Computed values

Ca2In9Sn (P4/mmm) by r2SCAN meta-GGA -> ⟨V$_{Bader}$⟩(Ca) 14.8 Å³, ⟨V$_{Bader}$⟩(In) 28.5 Å³, ⟨V$_{Bader}$⟩(Sn) 27.9 Å³
ZrMnNi (Imma, orthorhombic) by r2SCAN meta-GGA -> electric field gradient (EFG) V$_{zz}$ at zirconium nuclei 1.88 ×10²¹ V/m², electric field gradient asymmetry η at the zirconium nucleus 0.65, abs(C$_Q$) for Zr 7.99 MHz, highest NQR transition frequency for Zr 2.24 MHz, electric field gradient (EFG) V$_{zz}$ at manganese nuclei -2.31 ×10²¹ V/m², electric field gradient asymmetry η at the manganese nucleus 0.14
MnTa$_2$Se$_2$S$_4$ (Cc, monoclinic) by r2SCAN+rVV10 -> Mn 3d electron count per atom (filled states) 5.5, E$_F$-referenced center of mass of the occupied Mn 3d partial DOS -2.97 eV, Ta 5d electron count per atom (filled states) 3.8, Se 4p electron count per atom (filled states) 4.4, E$_F$-referenced center of mass of the occupied Se 4p partial DOS -3.31 eV, S 3p electron count per atom (filled states) 4.4
K$_2$GeCl$_4$F$_2$ (C2/m, monoclinic) by r2SCAN meta-GGA -> electric field gradient (EFG) V$_{zz}$ at potassium nuclei -0.86 ×10²¹ V/m², electric field gradient asymmetry η at the potassium nucleus 0.76, abs(C$_Q$) for K 1.25 MHz, highest NQR transition frequency for K 0.684 MHz, electric field gradient (EFG) V$_{zz}$ at germanium nuclei -4.98 ×10²¹ V/m², electric field gradient asymmetry η at the germanium nucleus 0.01
BiScS$_2$ (C2/c, monoclinic) by r2SCAN+rVV10 -> ħω_p (intraband, unscreened) 4.20 eV, lowest principal unscreened plasma frequency 0.77 eV, ħω of the lowest plasmon 7.41 eV, opaque-surface solar absorptance α$_{sol}$ 55 %, light transmittance τ$_v$ of a 10 nm layer 37 %, hyperbolic spectral bandwidth Δ(ħω) 1.17 eV
C$_2$O$_2$Cl$_2$ (Pbca, orthorhombic) by r2SCAN+rVV10 -> theoretical direct band gap 2.97 eV
AuInS2 (P63/mmc) by r2SCAN with spin–orbit coupling -> spin splitting of the valence band 0.00 meV, spin-splitting coefficient α$_{VB}$ 0.00 eV Å, spin-orbit-induced spin splitting in the conduction band 0.00 meV, conduction band spin splitting parameter α$_c$ 0.00 eV Å
CaCo2Zn9 (I41/amd) by r2SCAN meta-GGA -> g(E$_F$) 0.42 per eV per atom
AgCuAs₂Se₄ (Fmm2) by r2SCAN+rVV10 -> heat of formation -0.05 eV per atom
Ni$_8$BP$_2$ (C2/m, monoclinic) by r2SCAN meta-GGA -> Ni 3d electron count per atom (filled states) 8.9, E$_F$-referenced center of mass of the occupied Ni 3d partial DOS -2.21 eV, B 2p electron count per atom (filled states) 2.9, E$_F$-referenced center of mass of the occupied B 2p partial DOS -4.44 eV, P 3p electron count per atom (filled states) 3.8, E$_F$-referenced center of mass of the occupied P 3p partial DOS -6.19 eV
ScMgRh (I4mm, tetragonal) by r2SCAN meta-GGA -> interband part of Im ε(ω) at a photon energy of 0.5 eV 91, interband part of Im ε(ω) at a photon energy of 0.75 eV 64, interband part of Im ε(ω) at a photon energy of 1 eV 47, interband part of Im ε(ω) at a photon energy of 1.25 eV 27, interband part of Im ε(ω) at a photon energy of 1.5 eV 18, interband part of Im ε(ω) at a photon energy of 2 eV 13
AcCuOS (P4/nmm, tetragonal) by r2SCAN meta-GGA -> d$_{NN}$(Cu–S) 2.42 Å, d$_{NN}$(Ac–O) 2.44 Å
Rb$_6$BrF$_5$ (C2/m, monoclinic) by r2SCAN+rVV10 -> average net Bader charge per Rb atom 0.87 e, average net Bader charge per Br atom -0.80 e, average net Bader charge per F atom -0.88 e
Y$_6$Ge$_2$BiTe$_3$ (C2/m, monoclinic) by r2SCAN+rVV10 -> abs(C$_Q$) for Bi 46.0 MHz, highest NQR transition frequency for Bi 7.40 MHz
MnRh (Cmmm, orthorhombic) by r2SCAN meta-GGA -> ⟨V$_{Bader}$⟩(Mn) 10.8 Å³, ⟨V$_{Bader}$⟩(Rh) 16.8 Å³
KOH·4H$_2$O (P2$_1$/c, monoclinic) by r2SCAN+rVV10 -> conduction-band effective mass along c 0.52 m₀, effective mass of electrons along the crystallographic b axis 0.52 m₀, conduction-band effective mass along the bc-plane normal 0.53 m₀